Simulation summary

[r2SCAN] L21 FeRu2Si (110), 8.3 Å thick film (remark: doubtful: it includes the strain energy of another functional's geometry): γ_surf = 2.50 J/m2
[optB88-vdW] SnZnO3 (001) (space group C2/m), 6.0 Å thick film (remark: doubtful: it includes the strain energy of another functional's geometry): γ_surf = 0.93 J/m2
[SevenNet-0 (machine-learned potential)] rutile GeO2 (space group P42/mnm), (100) surface, 6.7 Å film: γ_surf = 0.78 J/m2
[PBEsol] YLaO3 (11-20) (space group P3m1), 7.6 Å thick film: γ_surf = 1.15 J/m2
[PBE] ordered Sn0.5Si0.5O2 (100) (space group Pmn2_1), 7.4 Å thick film (remark: doubtful: it includes the strain energy of another functional's geometry): γ_surf = 1.45 J/m2
[PBE+U] ZnMg2O3 (100) (space group P2_1/m), 10.2 Å thick film (remark: doubtful: it includes the strain energy of another functional's geometry): γ_surf = 2.57 J/m2
[PET-OMat-S (machine-learned potential)] ZrSc2CaO6 (010) (space group P2_1/c), 10.3 Å thick film: γ_surf = 0.44 J/m2
[PBE] alpha-Ti (11-20), 5.9 Å thick film: γ_surf = 1.90 J/m2; vs observed: Ti (P63/mmc): mean surface energy 1.7 J/m²
[LDA] Ge6SiC (11-20) (space group P3m1), 9.5 Å thick film (remark: doubtful: it includes the strain energy of another functional's geometry): γ_surf = 0.93 J/m2
[PET-OMat-S (machine-learned potential)] Al4Ni3Pt (110) (space group P4/mmm), 8.2 Å thick film: γ_surf = 1.40 J/m2
[PBE+D3(BJ)] Ba2S3 (110) (space group I4_1md), 4.3 Å thick film (remark: doubtful: it includes the strain energy of another functional's geometry): γ_surf = 0.46 J/m2
[PBEsol] NbVO4 (100) (space group I-4m2), 5.8 Å thick film (remark: doubtful: it includes the strain energy of another functional's geometry): γ_surf = 0.85 J/m2